| Formula | Space group | Theory | Largest atomic moment [μB] | Magnetisation [T] | Lead of parallel spins over the best other order [meV per magnetic atom] |
|---|---|---|---|---|---|
| Br6 Cs2 Fe1 V1 | No. 225 | r²SCAN+U | 3.66 | 0.27 | 1 |